Relaxed structures from a DFT study of interstitial H in amorphous In-Sn-Zn oxide (In:Sn:Zn = 1:1:1)

They can include metastable forms and reference structures, such as a clean host or a free molecule. Learned potentials proposed many of the starting structures, and made any amorphous part.

A periodic cell (HIn20O90Sn20Zn20, charge -1), relaxed in r2SCAN:
151
Lattice="12.4666 0 0 0 12.4666 0 0 0 12.4666" pbc="T T T"
In 11.935 2.034 0.057
Sn 5.583 3.176 0.144
O 11.302 5.373 0.324
O 7.16 9.648 0.33
O 12.203 10.792 0.318
Sn 10.214 11.026 0.33
Zn 0.95 5.703 0.372
O 8.877 6.717 0.64
Sn 10.865 7.397 0.749
Zn 1.334 11.795 0.745
O 5.752 12.197 0.827
O 4.077 2.078 1.045
O 0.472 7.622 0.982
In 8.772 1.486 1.217
Zn 2.214 2.641 1.154
O 10.424 2.729 1.283
O 5.301 4.811 1.275
O 8.646 11.809 1.304
Zn 7.888 8.206 1.361
O 10.092 9.233 1.38
O 0.89 1.15 1.498
O 6.763 2.22 1.567
Zn 3.541 5.558 1.596
O 1.774 4.509 1.663
O 1.998 10.322 1.927
O 3.115 7.551 1.959
Sn 6.799 10.839 1.955
In 10.266 4.629 2.09
Zn 6.86 5.456 2.115
Sn 5.265 1.018 2.405
O 6.552 7.238 2.578
Zn 4.82 8.168 2.559
Sn 1.369 8.406 2.635
O 8.259 4.391 2.686
O 10.639 6.65 2.658
O 4.966 10.071 2.654
O 3.504 0.329 2.993
O 7.837 9.491 3.032
O 11.912 4.015 3.335
Zn 9.811 9.731 3.299
O 8.804 1.333 3.355
Sn 3.276 10.909 3.423
O 11.566 12.174 3.43
O 6.432 12.159 3.542
In 0.746 1.058 3.613
Sn 1.346 4.702 3.644
O 12.121 9.055 3.613
O 0.844 6.66 3.694
O 5.399 2.502 3.805
O 2.055 2.713 3.837
O 3.382 4.941 3.798
In 7.572 2.904 4.01
O 2.442 9.178 4.226
Sn 11.426 7.255 4.436
In 7.181 8.056 4.475
Sn 10.099 0.518 4.612
O 4.971 7.923 4.628
Zn 12.378 10.75 4.58
O 1.633 11.831 4.611
O 9.657 8.258 4.746
Sn 3.813 3.078 4.831
O 9.593 11.05 4.764
Zn 4.27 6.151 5.019
O 11.79 1.718 5.141
O 9.403 3.339 5.064
Sn 11.328 3.73 5.248
O 4.236 10.887 5.392
Zn 6.306 11.346 5.406
O 10.676 5.674 5.455
O 0.778 4.442 5.665
Sn 3.637 8.919 5.811
O 7.188 6.503 5.915
O 4.655 4.513 5.997
O 7.041 2.973 6.052
O 7.236 9.501 6.073
O 12.408 7.425 6.246
O 3.457 1.742 6.261
In 9.434 9.646 6.332
O 9.281 0.939 6.432
Zn 9.079 6.082 6.423
O 3.114 6.99 6.368
O 11.91 10.297 6.448
In 2.64 12.199 6.43
Sn 8.9 2.878 7.015
O 2.293 9.89 7.06
Sn 6.297 4.562 7.154
O 6.506 12.224 7.191
O 10.916 3.437 7.257
In 0.462 5.597 7.383
Sn 0.624 8.853 7.393
O 9.153 7.793 7.549
O 4.831 8.527 7.479
O 0.949 0.372 7.64
O 8.281 4.729 7.626
In 6.98 7.896 7.68
Zn 8.295 0.003 7.868
In 12.336 2.128 8.001
O 9.5 10.839 8.01
Zn 4.14 2.042 8.08
H 4.798 9.298 8.115
In 11.541 11.432 8.238
O 5.719 6.191 8.255
Sn 3.686 6.881 8.337
O 3.719 12.381 8.309
O 1.602 7.251 8.373
O 5.584 3.201 8.453
O 0.938 3.799 8.558
Sn 5.392 11.215 8.566
O 11.729 9.096 8.843
O 10.949 0.843 8.898
O 8.42 2.195 8.874
O 11.661 6.114 8.943
O 3.343 5.155 9.283
In 10.204 7.59 9.324
In 2.031 0.016 9.613
O 2.798 2.006 9.579
O 7.427 8.814 9.581
Zn 8.627 10.337 9.769
O 0.421 11.319 9.827
Zn 6.8 2.784 9.881
O 8.264 12.241 9.95
Zn 0.723 7.022 10.148
O 4.206 7.725 10.088
O 9.327 5.841 10.157
Sn 2.108 3.836 10.258
Sn 9.614 1.327 10.354
In 11.136 4.884 10.645
O 5.687 11.289 10.611
O 10.969 2.847 10.731
O 1.489 8.649 10.811
O 0.791 5.245 10.939
In 4.666 5.701 10.969
In 12.226 9.707 10.969
O 10.098 10.22 10.996
O 5.569 1.725 11.131
In 5.96 8.996 11.122
O 6.592 4.313 11.205
O 11.238 7.735 11.233
Zn 6.855 0.24 11.373
Zn 3.611 1.603 11.429
O 3.826 3.752 11.482
In 7.845 5.976 11.463
O 8.168 1.819 11.681
O 2.689 12.303 11.693
O 1.324 2.637 11.771
O 6.14 6.992 11.8
O 10.549 0.474 12.052
In 2.913 8.178 12.147
Zn 4.332 11.376 12.132
O 3 6.149 12.222
O 4.369 9.511 12.37

A periodic cell (HIn20O90Sn20Zn20, charge -1), relaxed in HSE06:
151
Lattice="12.4666 0 0 0 12.4666 0 0 0 12.4666" pbc="T T T"
In 11.923 2.037 0.067
Sn 5.576 3.174 0.151
O 11.281 5.383 0.336
O 7.142 9.646 0.34
O 12.203 10.809 0.265
Sn 10.222 11.031 0.319
Zn 0.937 5.715 0.395
O 8.868 6.731 0.641
Zn 1.333 11.79 0.748
Sn 10.855 7.406 0.757
O 5.753 12.191 0.832
O 4.078 2.078 1.047
O 0.449 7.616 1.01
In 8.768 1.486 1.223
Zn 2.207 2.639 1.158
O 10.41 2.738 1.281
O 5.297 4.804 1.278
O 8.659 11.809 1.296
Zn 7.865 8.201 1.37
O 10.114 9.252 1.381
O 0.876 1.15 1.508
O 6.758 2.211 1.553
Zn 3.533 5.556 1.589
O 1.772 4.513 1.68
O 3.106 7.557 1.947
O 1.991 10.326 1.948
Sn 6.797 10.84 1.952
In 10.261 4.635 2.1
Zn 6.845 5.446 2.146
Sn 5.272 1.013 2.398
O 6.537 7.235 2.589
Zn 4.8 8.178 2.576
Sn 1.374 8.402 2.636
O 4.963 10.078 2.646
O 8.254 4.379 2.696
O 10.634 6.655 2.662
O 3.528 0.315 2.991
O 7.827 9.488 3.03
O 11.903 4.04 3.344
Zn 9.802 9.73 3.308
O 8.816 1.341 3.364
Sn 3.279 10.907 3.427
O 6.436 12.156 3.527
O 11.572 12.159 3.458
In 0.734 1.054 3.616
O 12.15 9.04 3.626
Sn 1.34 4.696 3.657
O 0.849 6.651 3.696
O 5.405 2.491 3.8
O 3.367 4.925 3.822
O 2.045 2.709 3.851
In 7.586 2.899 4.029
O 2.46 9.175 4.217
Sn 11.441 7.253 4.436
In 7.151 8.072 4.473
Sn 10.101 0.512 4.613
O 4.955 7.924 4.638
Zn 12.4 10.738 4.591
O 1.648 11.849 4.616
Sn 3.82 3.071 4.813
O 9.693 8.271 4.76
O 9.591 11.056 4.782
Zn 4.262 6.142 5.038
O 11.759 1.736 5.086
O 9.397 3.371 5.082
Sn 11.321 3.736 5.247
O 4.223 10.881 5.391
Zn 6.289 11.354 5.408
O 10.687 5.682 5.459
O 0.762 4.445 5.671
Sn 3.627 8.916 5.817
O 7.197 6.536 5.897
O 4.688 4.491 5.972
O 7.056 2.96 6.06
O 7.238 9.496 6.069
O 3.466 1.754 6.248
O 12.42 7.422 6.249
In 9.418 9.64 6.333
O 9.298 0.956 6.433
Zn 9.071 6.097 6.401
O 3.119 6.986 6.38
In 2.64 12.225 6.426
O 11.944 10.303 6.467
Sn 8.91 2.887 7.02
O 2.286 9.863 7.053
O 10.926 3.416 7.247
Sn 6.295 4.538 7.157
O 6.507 12.207 7.2
In 0.46 5.599 7.383
Sn 0.623 8.843 7.404
O 4.82 8.518 7.479
O 0.952 0.416 7.635
O 8.268 4.733 7.602
O 9.139 7.796 7.569
In 6.97 7.896 7.669
Zn 8.303 0.002 7.852
In 12.339 2.151 8.049
O 9.53 10.844 7.991
Zn 4.122 2.053 8.082
H 4.773 9.274 8.116
O 5.709 6.184 8.211
In 11.557 11.453 8.21
Sn 3.686 6.864 8.334
O 3.707 12.389 8.299
O 1.603 7.234 8.371
O 5.592 3.193 8.454
O 0.946 3.811 8.576
Sn 5.373 11.203 8.553
O 11.725 9.043 8.841
O 10.987 0.84 8.936
O 8.453 2.232 8.886
O 11.664 6.078 8.953
O 3.347 5.148 9.296
In 10.22 7.549 9.311
O 7.389 8.861 9.547
In 2.032 0.015 9.604
O 2.781 2.01 9.591
Zn 8.64 10.349 9.746
O 0.475 11.241 9.738
Zn 6.813 2.799 9.89
O 8.286 12.263 9.921
Zn 0.718 7.01 10.142
O 4.192 7.704 10.074
O 9.332 5.832 10.179
Sn 2.104 3.842 10.278
Sn 9.623 1.332 10.356
O 5.697 11.306 10.589
O 10.966 2.854 10.743
In 11.136 4.883 10.675
O 1.457 8.623 10.848
In 12.209 9.7 10.94
O 0.789 5.242 10.962
In 4.663 5.698 10.971
O 10.094 10.234 10.994
O 5.575 1.741 11.14
In 5.973 9.004 11.112
O 6.596 4.314 11.233
O 11.207 7.741 11.244
Zn 6.863 0.25 11.348
Zn 3.616 1.608 11.422
O 3.822 3.755 11.487
In 7.853 5.964 11.477
O 8.184 1.801 11.685
O 6.153 6.992 11.742
O 2.692 12.306 11.671
O 1.307 2.647 11.784
O 10.56 0.478 12.048
In 2.93 8.169 12.112
Zn 4.346 11.38 12.111
O 3.013 6.154 12.22
O 4.365 9.51 12.321

A periodic cell (HIn20O90Sn20Zn20, charge -1), relaxed in r2SCAN:
151
Lattice="12.4666 0 0 0 12.4666 0 0 0 12.4666" pbc="T T T"
In 11.922 1.977 0.064
Sn 5.567 3.146 0.095
In 2.715 8.319 0.103
O 11.332 5.346 0.316
Zn 0.981 5.665 0.32
Sn 10.197 10.975 0.284
O 7.196 9.582 0.35
O 12.187 10.768 0.384
O 8.849 6.699 0.566
Sn 10.89 7.356 0.71
O 5.772 12.149 0.735
Zn 1.331 11.806 0.774
O 4.074 2.09 1.039
O 0.537 7.618 1.031
In 8.742 1.435 1.13
Zn 2.198 2.628 1.194
O 5.342 4.837 1.189
O 10.413 2.648 1.339
O 8.638 11.747 1.264
Zn 7.956 8.168 1.416
O 10.094 9.171 1.361
O 0.862 1.144 1.549
O 6.735 2.217 1.516
Zn 3.584 5.575 1.538
O 1.832 4.556 1.647
O 2.036 10.159 1.831
Sn 6.778 10.801 1.937
In 10.332 4.564 2.099
Zn 6.899 5.403 2.09
O 3.113 7.49 2.103
Sn 5.245 0.979 2.356
O 4.929 9.991 2.515
O 10.643 6.615 2.615
O 6.576 7.173 2.605
O 8.319 4.401 2.733
Zn 4.838 8.093 2.721
O 3.466 0.239 2.816
Sn 1.33 8.382 2.785
O 7.829 9.458 3.01
O 8.511 1.159 3.239
O 11.993 3.932 3.336
Zn 9.797 9.701 3.27
Sn 3.283 10.851 3.369
O 6.324 12.063 3.518
O 11.493 0.02 3.627
Sn 1.391 4.732 3.632
In 0.779 1.172 3.702
O 2.163 2.766 3.715
O 0.782 6.655 3.745
O 12.083 9.08 3.687
O 5.397 2.44 3.794
In 7.56 2.878 3.918
O 3.399 5.036 3.857
O 2.538 9.144 4.253
Sn 11.341 7.195 4.439
In 7.29 7.966 4.477
O 1.597 11.812 4.505
Sn 9.837 0.588 4.596
Zn 12.239 10.873 4.6
O 5.064 7.979 4.735
O 9.613 8.229 4.722
O 9.619 11.04 4.698
Sn 3.859 3.154 4.815
O 9.684 2.765 4.876
Zn 4.257 6.231 5.146
Sn 11.417 3.701 5.276
O 10.495 5.541 5.296
O 4.231 10.968 5.315
Zn 6.301 11.21 5.419
O 12.293 1.866 5.539
O 0.81 4.574 5.651
O 7.202 3.152 5.936
Sn 3.748 9.04 5.929
O 4.757 4.554 5.956
O 7.249 6.463 5.966
O 7.331 9.478 5.984
O 3.363 1.842 6.213
O 12.232 7.371 6.269
In 9.496 9.67 6.322
In 2.594 12.244 6.334
O 9.05 0.829 6.446
O 11.8 10.293 6.438
Zn 9.144 6.086 6.584
O 3.287 7.17 6.553
O 2.184 9.945 6.91
Sn 8.921 2.813 7.012
Sn 6.373 4.693 7.139
O 10.853 3.453 7.245
Sn 0.573 8.847 7.292
O 6.436 11.8 7.334
In 0.527 5.579 7.453
O 9.173 7.836 7.579
In 6.93 8.034 7.637
O 5.004 9.217 7.593
O 0.983 0.187 7.677
In 12.412 2.03 7.722
O 8.348 4.674 7.699
Zn 4.142 2.054 8.039
O 9.505 10.845 8.022
Zn 8.158 12.39 7.963
O 3.811 0.012 8.088
O 5.77 6.325 8.241
O 5.609 3.237 8.346
In 11.538 11.445 8.301
O 1.482 7.294 8.35
O 0.896 3.709 8.508
Sn 3.681 7.128 8.582
Sn 5.056 10.998 8.568
O 10.916 0.921 8.774
O 8.344 2.094 8.828
O 11.614 6.062 8.911
O 11.802 9.16 8.857
O 3.26 5.159 9.258
In 10.286 7.632 9.327
O 7.361 8.934 9.52
O 3.23 10.486 9.519
O 2.794 1.917 9.568
In 2.095 12.298 9.588
Zn 6.753 2.767 9.818
Zn 8.672 10.317 9.75
H 2.87 9.697 9.978
O 0.253 11.52 10.026
O 8.31 12.202 10.028
Sn 2.062 3.751 10.195
O 9.356 5.939 10.202
Zn 0.797 7.053 10.195
Sn 9.625 1.335 10.308
O 5.714 11.179 10.453
In 11.135 4.866 10.603
O 10.908 2.853 10.806
O 0.807 5.234 10.893
In 4.57 5.6 10.912
O 1.632 8.695 10.862
In 12.309 9.737 10.978
O 10.11 10.073 10.999
O 5.523 1.689 11.078
O 6.547 4.293 11.148
O 11.409 7.712 11.225
In 6.072 9.06 11.167
Zn 6.827 0.228 11.288
Zn 3.541 1.576 11.441
In 7.774 5.974 11.388
O 6.019 6.996 11.429
O 3.77 3.729 11.493
O 8.149 1.849 11.622
O 1.301 2.644 11.798
O 2.669 12.306 11.777
O 10.509 0.44 12.03
Zn 4.3 11.327 12.046
O 4.318 9.446 12.146
O 3.036 6.307 12.188

A periodic cell (HIn20O90Sn20Zn20, charge -1), relaxed in HSE06:
151
Lattice="12.4666 0 0 0 12.4666 0 0 0 12.4666" pbc="T T T"
In 11.91 1.979 0.072
Sn 5.56 3.142 0.105
In 2.713 8.305 0.09
O 11.314 5.353 0.329
Zn 0.96 5.665 0.342
O 12.183 10.776 0.35
Sn 10.202 10.979 0.273
O 7.162 9.578 0.354
O 8.839 6.713 0.559
Sn 10.879 7.361 0.716
O 5.767 12.143 0.741
Zn 1.326 11.809 0.772
O 4.075 2.082 1.039
O 0.523 7.62 1.044
In 8.737 1.433 1.131
Zn 2.192 2.626 1.193
O 5.336 4.823 1.202
O 8.647 11.745 1.25
O 10.399 2.655 1.332
Zn 7.937 8.171 1.417
O 10.103 9.181 1.357
O 6.729 2.203 1.502
Zn 3.574 5.571 1.536
O 0.846 1.147 1.565
O 1.827 4.558 1.666
O 2.023 10.172 1.855
Sn 6.769 10.802 1.932
In 10.329 4.564 2.111
Zn 6.884 5.401 2.12
O 3.105 7.504 2.089
Sn 5.249 0.973 2.35
O 4.922 10.004 2.516
O 10.641 6.617 2.614
O 6.567 7.176 2.618
O 8.314 4.386 2.735
Zn 4.823 8.109 2.74
O 3.485 0.232 2.826
Sn 1.331 8.385 2.784
O 7.816 9.462 3.005
O 8.517 1.163 3.241
O 11.991 3.945 3.342
Zn 9.784 9.698 3.274
Sn 3.28 10.853 3.374
O 6.329 12.064 3.502
Sn 1.386 4.733 3.645
O 11.499 0.038 3.695
In 0.782 1.18 3.72
O 2.161 2.773 3.732
O 0.78 6.656 3.736
O 12.1 9.074 3.699
O 5.404 2.438 3.782
In 7.571 2.87 3.927
O 3.382 5.032 3.885
O 2.548 9.144 4.245
Sn 11.349 7.194 4.435
In 7.272 7.979 4.477
O 1.611 11.83 4.519
Sn 9.819 0.581 4.604
Zn 12.258 10.869 4.624
O 5.051 7.986 4.744
O 9.628 8.23 4.727
O 9.614 11.041 4.709
Sn 3.872 3.154 4.799
O 9.705 2.745 4.879
Zn 4.253 6.229 5.172
Sn 11.419 3.703 5.276
O 10.501 5.541 5.282
O 4.215 10.963 5.315
Zn 6.283 11.204 5.423
O 12.339 1.908 5.551
O 0.791 4.599 5.653
O 7.229 3.15 5.932
O 4.798 4.54 5.924
O 7.251 6.476 5.943
Sn 3.734 9.041 5.935
O 7.339 9.47 5.982
O 3.393 1.849 6.199
O 12.224 7.367 6.269
In 9.497 9.659 6.322
In 2.607 12.266 6.335
O 9.062 0.843 6.453
O 11.809 10.286 6.459
Zn 9.134 6.103 6.551
O 3.294 7.178 6.569
O 2.163 9.915 6.904
Sn 8.932 2.821 7.018
Sn 6.386 4.693 7.125
O 10.855 3.448 7.235
Sn 0.565 8.825 7.302
O 6.435 11.801 7.333
In 0.515 5.566 7.462
O 9.16 7.837 7.595
In 6.919 8.039 7.631
O 5.007 9.247 7.568
O 1.002 0.209 7.674
In 12.418 2.036 7.719
O 8.35 4.682 7.668
Zn 8.169 12.378 7.945
Zn 4.145 2.068 8.038
O 9.523 10.837 8.009
O 3.818 0.009 8.082
O 5.775 6.325 8.197
O 5.63 3.245 8.333
O 1.47 7.266 8.342
In 11.544 11.448 8.287
O 0.905 3.702 8.515
Sn 3.681 7.119 8.59
Sn 5.062 11.001 8.56
O 10.941 0.919 8.785
O 8.378 2.139 8.843
O 11.613 6.024 8.926
O 11.793 9.113 8.856
O 3.262 5.152 9.289
In 10.298 7.589 9.312
O 7.316 8.978 9.495
O 3.237 10.492 9.502
O 2.792 1.919 9.574
In 2.099 12.295 9.577
Zn 8.674 10.322 9.737
Zn 6.765 2.794 9.821
H 2.89 9.707 9.964
O 0.277 11.466 9.975
O 8.321 12.22 9.991
Sn 2.056 3.747 10.209
O 9.358 5.929 10.221
Zn 0.796 7.041 10.193
Sn 9.635 1.337 10.304
O 5.708 11.186 10.441
In 11.131 4.862 10.631
O 10.902 2.856 10.819
O 0.802 5.224 10.911
In 4.563 5.592 10.929
O 1.61 8.683 10.877
In 12.291 9.721 10.965
O 10.1 10.083 10.999
O 5.534 1.707 11.081
O 6.553 4.294 11.182
O 11.384 7.71 11.235
In 6.063 9.057 11.159
Zn 6.833 0.236 11.261
Zn 3.553 1.575 11.431
In 7.776 5.97 11.395
O 6.027 6.988 11.376
O 3.768 3.725 11.505
O 8.167 1.818 11.625
O 1.285 2.646 11.804
O 2.671 12.306 11.761
O 10.527 0.437 12.015
Zn 4.302 11.319 12.04
O 4.302 9.434 12.114
O 3.043 6.304 12.192

A periodic cell (In20O90Sn20Zn20), relaxed in r2SCAN:
150
Lattice="12.4666 0 0 0 12.4666 0 0 0 12.4666" pbc="T T T"
In 11.919 1.958 0.085
Sn 5.64 3.101 0.082
In 2.703 8.288 0.157
O 11.343 5.33 0.345
Sn 10.223 10.942 0.3
Zn 0.99 5.657 0.361
O 7.313 9.612 0.392
O 12.204 10.728 0.398
O 8.823 6.643 0.579
Sn 10.898 7.335 0.744
Zn 1.315 11.8 0.788
O 6.015 12.246 0.824
O 4.124 2.09 1.026
O 5.361 4.89 1.045
O 0.536 7.59 1.08
In 8.754 1.39 1.162
Zn 2.221 2.578 1.22
O 10.412 2.632 1.363
O 10.101 9.131 1.392
O 8.79 11.711 1.437
Zn 8.004 8.155 1.451
O 0.853 1.123 1.594
O 6.79 2.322 1.573
Zn 3.585 5.536 1.641
O 1.809 4.508 1.662
O 2.055 10.154 1.82
Zn 6.932 5.394 2.006
Sn 6.846 10.822 1.99
In 10.331 4.546 2.12
O 3.126 7.491 2.168
Sn 5.323 0.982 2.371
O 4.97 10.03 2.529
O 6.572 7.144 2.607
Zn 4.882 8.139 2.649
O 10.647 6.596 2.651
O 8.335 4.482 2.819
Sn 1.327 8.384 2.805
O 3.538 0.286 2.878
O 7.837 9.42 3.051
O 8.504 1.198 3.273
Zn 9.805 9.702 3.294
Sn 3.306 10.88 3.333
O 11.975 3.912 3.379
Sn 1.376 4.718 3.636
O 6.375 12.056 3.602
O 11.464 0.019 3.74
In 0.735 1.195 3.738
O 2.152 2.766 3.729
O 12.083 9.079 3.724
O 5.419 2.464 3.8
O 3.433 5.003 3.752
O 0.793 6.651 3.778
In 7.57 2.921 3.933
O 2.516 9.199 4.24
Sn 11.357 7.191 4.472
In 7.303 7.924 4.487
O 1.612 11.834 4.489
Sn 9.763 0.549 4.646
Zn 12.274 10.875 4.635
O 5.088 8.006 4.711
O 9.539 11.014 4.737
Sn 3.862 3.147 4.795
O 9.62 8.206 4.76
Zn 4.329 6.236 4.932
O 9.683 2.747 4.97
Sn 11.423 3.694 5.325
O 4.254 10.939 5.33
O 10.534 5.548 5.373
Zn 6.311 11.181 5.422
O 12.337 1.9 5.605
O 0.833 4.582 5.663
O 4.726 4.609 5.925
Sn 3.722 9.035 5.86
O 7.193 3.133 5.958
O 7.234 6.431 6.008
O 7.302 9.405 6.03
O 3.349 1.878 6.207
O 3.173 7.092 6.282
O 12.287 7.388 6.314
In 2.603 12.279 6.305
In 9.499 9.642 6.351
O 8.955 0.802 6.49
O 11.808 10.299 6.462
Zn 9.149 6.063 6.625
O 2.218 9.961 6.909
Sn 8.925 2.797 7.055
Sn 6.365 4.672 7.086
O 10.863 3.479 7.312
Sn 0.609 8.89 7.321
In 0.536 5.609 7.435
O 6.406 11.571 7.399
O 9.199 7.803 7.612
O 0.979 0.198 7.669
O 8.306 4.668 7.731
In 6.965 8.034 7.672
In 12.443 2.061 7.776
O 4.763 8.898 7.756
O 3.836 0.038 8.01
Zn 4.121 2.045 8.035
O 9.509 10.831 8.034
Zn 8.097 12.333 8.002
O 5.674 6.362 8.191
Sn 3.725 6.953 8.181
O 5.537 3.299 8.338
O 1.687 7.356 8.345
In 11.522 11.47 8.313
O 1.025 3.756 8.502
Sn 4.943 10.936 8.61
O 10.903 0.95 8.78
O 8.317 2.103 8.863
O 11.843 9.127 8.876
O 11.77 6.137 8.99
O 3.323 5.479 9.431
In 10.32 7.638 9.368
O 7.413 8.907 9.531
In 2.082 12.266 9.536
O 2.797 1.893 9.583
O 3.282 10.519 9.642
Zn 6.705 2.761 9.778
Zn 8.692 10.324 9.77
O 0.24 11.499 10.02
O 8.289 12.201 10.038
O 9.406 5.893 10.155
Zn 0.895 6.992 10.182
Sn 9.606 1.334 10.337
Sn 2.078 3.708 10.263
O 5.743 11.115 10.478
In 11.177 4.868 10.646
O 10.917 2.851 10.819
O 0.849 5.189 10.936
O 1.603 8.59 10.944
In 12.345 9.705 10.985
O 10.131 10.065 11.002
O 5.538 1.672 11.057
O 6.58 4.272 11.131
In 4.614 5.596 11.124
O 6.085 7.014 11.247
In 6.191 9.096 11.233
In 7.823 5.942 11.349
O 11.37 7.697 11.271
Zn 6.791 0.167 11.367
O 3.78 3.699 11.42
Zn 3.586 1.483 11.465
Zn 3.907 10.939 11.516
O 8.144 1.811 11.677
O 1.308 2.602 11.836
O 2.605 12.295 11.782
O 10.516 0.418 12.034
O 3.034 6.27 12.295
O 4.414 9.294 12.252
